Calculated properties

diamond cubic Si, In–B defect pair (In_Si–B_Si), most stable geometry for each charge state by r²SCAN (remark: the spin is unsure) -> transition level above valence band (0/-1) 0.10 eV, pressure coefficient of the transition level's height above the valence band (0/-1) -5 meV/GPa, pressure coefficient of the transition level's depth below the conduction band (0/-1) -12 meV/GPa
amorphous In-Ga-Zn oxide (In:Ga:Zn = 2:1:1), H atom (neighbours In at 1.74 Å (which has 4 O); nearest O at 2.37 and 2.73 Å) at interstitial H (charge -1; as H on metal; nearest metals In at 1.7 Å, Zn at 2.3 Å, Ga at 3.0 Å, In at 3.4 Å and In at 3.4 Å) by LAK on r²SCAN geometries (remark: such values missed their lab check, which had only other elements; a learned potential made the glass; usually not the lowest form at this charge) -> quadrupole coupling C_Q of ²H 0.063 MHz, field-gradient asymmetry η 0.10